Computed values

Si0.75Ge0.25/Si0.90625Ge0.09375 on Si(001)
functional: HSE06 + SOC
Ec(second layer) - Ec(first layer): -0.0529 eV
Ev(first layer) - Ev(second layer): 0.163 eV
calculated band gap of the first layer: 0.935 eV
calculated band gap of the second layer: 1.05 eV

ZnₓCd₁₋ₓTe (x = 0.625)–HgₓZn₁₋ₓTe (x = 0.25) heterointerface grown on Zn₀.₇₅Cd₀.₂₅Te(001)
functional: HSE06 + SOC
Ec(second layer) - Ec(first layer): -0.216 eV
Ev(first layer) - Ev(second layer): -0.127 eV
calculated band gap of the first layer: 1.62 eV
calculated band gap of the second layer: 1.28 eV

GaN/In0.25Al0.3125Ga0.4375N on GaN(10−10)
functional: HSE06 + SOC
Ec(second layer) - Ec(first layer): -0.281 eV
calculated band gap of the first layer: 3.22 eV
calculated band gap of the second layer: 3.01 eV

In₀.₅₆₂₅Al₀.₄₃₇₅As₀.₇₅Sb₀.₂₅–GaAs₁₋ₓSbₓ (x = 0.5625) heterointerface grown on InAs(001)
functional: HSE06 + SOC
Ec(second layer) - Ec(first layer): -0.0920 eV
Ev(first layer) - Ev(second layer): -0.473 eV
calculated band gap of the first layer: 0.853 eV
calculated band gap of the second layer: 0.287 eV

In₀.₃₇₅Al₀.₆₂₅As₀.₃₇₅P₀.₆₂₅–AlAs₁₋ₓPₓ (x = 0.5) heterointerface grown on In₀.₃₇₅Al₀.₆₂₅As₀.₃₇₅P₀.₆₂₅(110)
functional: HSE06 + SOC
Ec(second layer) - Ec(first layer): -0.185 eV
Ev(first layer) - Ev(second layer): 0.0735 eV
calculated band gap of the first layer: 2.06 eV
calculated band gap of the second layer: 1.95 eV

InₓGa₁₋ₓP (x = 0.6875)–In₀.₄₃₇₅Al₀.₄₃₇₅Ga₀.₁₂₅As₀.₅P₀.₅ heterointerface grown on In₀.₆₈₇₅Ga₀.₃₁₂₅P(110)
functional: HSE06 + SOC
Ec(second layer) - Ec(first layer): 0.292 eV
Ev(first layer) - Ev(second layer): -0.0138 eV
calculated band gap of the first layer: 1.64 eV
calculated band gap of the second layer: 1.91 eV

Si₀.₇₅Ge₀.₁₅₆₂₅Sn₀.₀₉₃₇₅–Si₁₋ₓGeₓ (x = 0.125) heterointerface grown on Si₀.₈₇₅Sn₀.₁₂₅(001)
functional: HSE06 + SOC
Ec(second layer) - Ec(first layer): -0.227 eV
Ev(first layer) - Ev(second layer): 0.149 eV
calculated band gap of the second layer: 0.746 eV

YGaO3/CaTiO3 on YGaO3(001)
functional: a dielectric-dependent hybrid + SOC
remark: this method failed a lab check: barrier for electrons
Ec(second layer) - Ec(first layer): -2.25 eV

GaAs₁₋ₓPₓ (x = 0.125)–Al₀.₇₅Ga₀.₂₅As₀.₈₇₅P₀.₁₂₅ heterointerface grown on GaAs₀.₈₇₅P₀.₁₂₅(001)
functional: HSE06 + SOC
Ec(second layer) - Ec(first layer): 0.0647 eV
Ev(first layer) - Ev(second layer): 0.435 eV
calculated band gap of the first layer: 1.47 eV
calculated band gap of the second layer: 1.97 eV

In0.125Al0.5625Ga0.3125As/In0.5625Al0.4375As on InP(001)
functional: HSE06 + SOC
Ec(second layer) - Ec(first layer): -0.249 eV
Ev(first layer) - Ev(second layer): 0.0539 eV
calculated band gap of the first layer: 1.49 eV
calculated band gap of the second layer: 1.29 eV

β-Ga₂O₃–β-(InₓGa₁₋ₓ)₂O₃ (x = 0.25) heterointerface grown on β-In₀.₂₅Ga₁.₇₅O₃(001)
functional: a dielectric-dependent hybrid + SOC
Ec(second layer) - Ec(first layer): -0.237 eV
calculated band gap of the first layer: 4.80 eV
calculated band gap of the second layer: 4.56 eV

GaP–Al₀.₅Ga₀.₅As₀.₁₂₅P₀.₈₇₅ heterointerface grown on GaP(001)
functional: HSE06 + SOC
Ec(second layer) - Ec(first layer): -0.298 eV
Ev(first layer) - Ev(second layer): 0.166 eV
calculated band gap of the first layer: 2.22 eV
calculated band gap of the second layer: 2.09 eV